Computed values

| compound | space group | case | functional | remark | result | experiment |
|---|---|---|---|---|---|---|
| rock salt lanthanum phosphide(110) | - | t_film = 12.7 Å | LDA+SOC | - | work function 3.54 eV | - |
| ScAl3N4 | #221 | Si at the N position (next to 6 Al), sublattice concentration 1/16 | DFT (PBE) | - | net spin moment of the cell 0.999 μB; largest spin moment on one atom 0.154 μB | - |
| black arsenic | - | two-dimensional structure, 3L | rev-vdW-DF2 | doubtful | work function 4.50 eV | As (R-3m): work function 3.75 eV (flagged relatively uncertain, photoemission) |
| Zn4Se3S | #215 | - | WC | doubtful: it includes the strain energy of another functional's geometry | energy of formation -0.70 eV per atom | - |
| AgCuBr2(11-20) | #156 | t_film = 8.3 Å | DFT (PBE) | - | mean distance to the nearest neighbour 2.463 Å; distance between the film's outermost nuclei 6.912 Å; shortest distance between two atoms 2.385 Å | - |
| TaW2MoS8 | P-6m2 | Te substituting for S (site 4 of 4), 1 in 24 | vdW-DF2 | - | density of states within about 0.4 eV of the Fermi level 0.189 states/eV per atom | - |
| PtCu2 | #71 | Ni at the Pt position, 20% Ni substitution | r2SCAN meta-GGA | - | density of states within about 0.4 eV of the Fermi level 0.493 states/eV per atom | - |
| Ba2Pd4P2SbAs | #107 | - | DFT (PBEsol) | - | energy of mixing from BaPd2PAs and BaPd2PSb in the P4mm structure 10.64 meV/atom | - |
| Nb2AsP | Imm2 | Se substituting for As, 11.1% Se | DFT (PBEsol) | - | lattice constant a 3.355 Å; lattice constant b 3.398 Å; lattice constant c 11.46 Å; mean distance from the doped site to its 6 nearest neighbours 2.596 Å; change in volume per atom 0.014 % | - |
| silicon (Si) | #206 | substitutional As impurity, 3.12% As substitution | r2SCAN meta-GGA | - | lattice constant a 6.645 Å; mean distance from the doped site to its 4 nearest neighbours 2.443 Å; change in volume per atom 0.038 % | - |
| BaCuF4 | #36 | neutral F vacancy defect (site 3 of 4), supercell of 24 atoms | r2SCAN meta-GGA | - | net spin moment of the cell 3 μB; largest spin moment on one atom 0.640 μB | - |
| Ir2NiSi6 | #12 | neutral Ni vacancy defect, 36-atom supercell, referenced to the pure elements | revPBE | doubtful: it includes the strain energy of another functional's geometry | defect formation energy 2.26 eV | - |
| β-W-type Nb3In | - | - | r2SCAN meta-GGA | - | density 8.743 g/cm³; mean distance to the nearest neighbour 2.732 Å; lattice constant a 5.307 Å; mean distance from In to its 12 nearest neighbours 2.967 Å | a = 5.303 Å (A15) |
| Ga2InP2As | #44 | - | DFT (PBEsol) | - | volume 22.5 Å³ per atom | - |
| molybdomenite (lead selenite) | - | two-dimensional structure, 2L | HSE06@PBE | - | calculated band gap 4.30 eV | bulk PbSeO3 (P21/m): band gap 3.17 eV |
| TaWN2(100) | #44 | t_film = 7.2 Å | DFT (PBEsol) | - | surface energy 2.65 J/m² | - |
| Ta2NbMo4 | #42 | W at the Mo position (site 3 of 4), 25% W substitution | revTPSS | - | density of states within about 0.4 eV of the Fermi level 0.631 states/eV per atom | - |
| zinc silicon nitride (ZnSiN2) | #156 | (11-20) surface, t_film = 9.1 Å | DFT (PBEsol) | - | electron affinity 4.10 eV | - |
| MgZn5S6 | #8 | - | PBE+D3(BJ) | - | calculated widest gap near the Fermi level 2.204 eV; calculated gap between filled and empty levels 2.204 eV | - |
| Ge2SiC | #115 | Al at the Si position, sublattice concentration 1/8 | MACE-MPA-0 (machine-learned potential) | doubtful: it relaxed to a cell whose proportions differ from the given one's by over 8% | substitution energy -0.05 eV | - |
| Al2GaN3 | #156 | Cd at the Al position (site 1 of 4), sublattice concentration 1/16 | DFT (PBEsol) | doubtful | net spin moment of the cell 0.375 μB; largest spin moment on one atom 0.081 μB | - |
| hafnium orthosilicate (HfSiO4) | #65 | (010) surface, t_film = 13.1 Å | DFT (PBE) | - | electron affinity 5.45 eV | - |
| face-centered cubic titanium(110) | - | t_film = 10.0 Å | DFT (PBE) | doubtful: it includes the strain energy of another functional's geometry | surface energy 1.89 J/m² | Ti (P63/mmc): mean surface energy 1.7 J/m² |
| AlGaAs2 | #156 | - | PBE+D3(BJ) | - | calculated band gap 0.77 eV | - |
| TaAsP(100) | #12 | t_film = 4.0 Å | DFT (PBEsol) | - | mean distance to the nearest neighbour 2.511 Å; distance between the film's outermost nuclei 3.160 Å; shortest distance between two atoms 2.428 Å | - |
| Hf3As2S3(10-10) | #189 | t_film = 12.4 Å | PET-OMat-S (machine-learned potential) | - | surface energy 1.22 J/m² | - |
| GaAl4P3As2 | #8 | neutral As vacancy defect (next to 1 Al and 3 Ga), supercell of 30 atoms | PBE+D3 | doubtful: the moment doesn't fit the electron count, so bands are partly filled on this k-mesh | net spin moment of the cell 0.501 μB; largest spin moment on one atom 0.046 μB | - |
| WCu5 | P6322 | - | DFT (PBE) | - | density of states within about 0.4 eV of the Fermi level 0.635 states/eV per atom | - |
| copper disulfide (CuS2) | #205 | - | PET-OMAD-S (machine-learned potential) | - | energy of formation -0.20 eV per atom | - |
| PtNi3Al4 | #123 | neutral Pt antisite on the Al site (13-fold site), 32-atom supercell, referenced to the pure elements | PET-OMat-S (machine-learned potential) | - | defect formation energy 0.71 eV | - |
| WPb2 | P6222 | (0001) surface, 7.6 Å film | optB86b-vdW | - | work function 4.40 eV | - |
| BaSrHf2Pt4Bi4 | R3m | - | DFT (PBEsol) | - | energy of formation -0.72 eV per atom | - |